First-principles data

MgTi2Pd8 (C2/m) was studied in r²SCAN, where its L* equals 81, its a* coordinate in CIELAB color space equals 0.00, its b* coordinate in CIELAB colour space equals -2 and its C* value in CIELAB color space equals 2.
Within r²SCAN, HfAgAu6 (#12) is found to have a L* of 78, an a* coordinate in CIELAB color space of 1, a b* coordinate in CIELAB colour space of 1 and a C* value in CIELAB color space of 1.
ScPd2Al4 (#62) was studied in r²SCAN, where its L* equals 77, its a* coordinate in CIELAB color space equals 2, its b* coordinate in CIELAB colour space equals 0.00 and its C* value in CIELAB color space equals 2.
Cu2Ag3Au4 (#12) was studied in r²SCAN, where its L* equals 87, its a* coordinate in CIELAB color space equals 4, its b* coordinate in CIELAB colour space equals 16 and its C* value in CIELAB color space equals 17.
SrAu2GaAl (#129) was studied in r²SCAN, where its L* equals 89, its a* coordinate in CIELAB color space equals 0.00, its b* coordinate in CIELAB colour space equals 4 and its C* value in CIELAB color space equals 4.
Within r²SCAN, Pt9Zn2Sn (#123) is found to have a L* of 85, an a* coordinate in CIELAB color space of -4, a b* coordinate in CIELAB colour space of 4 and a C* value in CIELAB color space of 5.
Zr4PtCu (Cmmm) was studied in r²SCAN, where its L* equals 82, its a* coordinate in CIELAB color space equals 4, its b* coordinate in CIELAB colour space equals -2 and its C* value in CIELAB color space equals 4.
Sr2Ir4GaSn3 (#115) was studied in r²SCAN, where its L* equals 79, its a* coordinate in CIELAB color space equals -1, its b* coordinate in CIELAB colour space equals 2 and its C* value in CIELAB color space equals 2.